Computed values

Task: estimate the r2SCAN+rVV10 result for P4/mmm CoPt(001) on F-43m InP(100).
Answer: shortest interatomic distance across the interface 2.31 angstrom and interface dipole -0.723 eV

Task: estimate the r2SCAN+rVV10 result for GeS(001) (Pnma) covered by V₃Sn(100) (Pm3̄n).
Answer: shortest interatomic distance across the interface 2.26 angstrom and interface dipole -0.920 eV